Crystal & Theory & Remark & σ[ε(+1/-1)], site-to-site [eV] \\
\hline
chlorine-on-oxygen substitutional defect in InGaZnO₄ (amorphous, low density, 4.75 g/cm³) & DD-PBE0 & a learned potential made the glass; not checked against measurements; some of its traps are shallow in r2SCAN, and may ionise in a larger cell & 0.19 \\